Simulation summary

crystal, symmetry, functional, volume [Å³/atom]
GaAlSb2, P-4m2, PET-OMat-S (machine-learned potential), 30.1